Computed values

The Pd_Zn defect in zinc oxide (ZnO) (charge +2, spin 1, about C3v symmetry, nucleus: Zn with 4 O at 1.92 to 2.06 Å, 3.02 Å from the atom with the most spin, mean of 3 alike) was studied in r²SCAN on HSE06 geometries (remark: the isotropic part lacks core polarization), where its isotropic part of the zinc-67 hyperfine coupling equals -3.21 MHz and its ⁶⁷Zn anisotropic hyperfine constant b (A∥ = a + 2b) equals 0.05 MHz.